1. VMn2F8 (I-42m): r2SCAN+U electron effective mass mn* (density of states) 5.0 m0, electron effective density of states (Nc) at room temperature 2.8e+20 cm^-3, energy distance to the next-lowest conduction band with the same spin orientation 0.74 eV, spin splitting between the conduction band edges 1.57 eV, effective mass (holes) 3.4 m0, hole density-of-states effective mass 5.8 m0
2. Pd7La3Ge4 (C2/m): r2SCAN g(EF) 0.48 per eV per atom
3. BaK2SbF (P4/mmm): r2SCAN+rVV10 calculated lowest direct bandgap including spin-orbit interaction 0.72 eV
4. C7H7Cl2CuN7 (P-1): r2SCAN+rVV10 copper electric field gradient (Vzz) 14.7 ×10²¹ V/m², η of the EFG at Cu 0.50, size of the Cu NMR quadrupolar coupling CQ 78.2 MHz, highest-frequency Cu NQR line 40.7 MHz
5. Sn2CuRhLa (P21/m): r2SCAN volume 21.8 Å3/atom
6. AlGaSrTe4 (P4/nbm): r2SCAN+rVV10 occupation n_5p per Te atom 4.6, occupied Te 5p band center relative to the valence band maximum -1.89 eV
7. AuHfSi (C2/m): r2SCAN volume 17.0 Å3/atom
8. NiHf2Ge2 (C2/m): r2SCAN interband imaginary permittivity ε″ at 3 eV 15, interband imaginary permittivity ε″ at 5 eV 11
9. Ir6ZrHf (P4/mmm): r2SCAN (remark: metallic, and in good metals electrons carry most of the heat) electron thermal conductivity ke at room temperature (WF law) 70 W m⁻¹ K⁻¹, K/G 1.75, P-wave velocity VP 5.21 km/s, vt 2.97 km/s, mean acoustic wave velocity 3.30 km/s, ΘD 395 K, minimal lattice thermal conductivity (k_min) 1.0 W m⁻¹ K⁻¹
10. InFeBa2O6 (P4/mmm): r2SCAN+U absorption cross section per particle volume (C_abs/V) for a small sphere immersed in water, 400 to 700 nm 18 μm²/μm³, absorption cross section per particle volume (C_abs/V) for a small sphere immersed in water, 700 to 1350 nm 18 μm²/μm³
11. Mn2PtGa (P4/mmm): r2SCAN formation energy per atom -0.54 eV/atom
12. Zn3Ni2Ti2 (R-3m): r2SCAN interband imaginary permittivity ε″ at 3 eV 14, interband imaginary permittivity ε″ at 5 eV 9.9
13. BaCuSe2O6 (P21/c): r2SCAN+U mean atoms-in-molecules (AIM) charge on Ba 1.70 e, mean atoms-in-molecules (AIM) charge on Cu 1.25 e, mean atoms-in-molecules (AIM) charge on Se 2.01 e, mean atoms-in-molecules (AIM) charge on O -1.16 e
14. MnCaBr4 (C2/m): r2SCAN+U+rVV10 shifted to the HSE06 gap n(0) 1.86, high-frequency dielectric constant ε∞ 3.45, refractive index at 589 nm 1.90, double refraction at long wavelengths 0.038, 589 nm birefringence 0.042, Vd 32
15. Ba3As2P4O16 (C2/c): r2SCAN volume 15.0 Å3/atom
16. NiMg14CuO16 (Pmmm): r2SCAN+U calculated energy gap 1.06 eV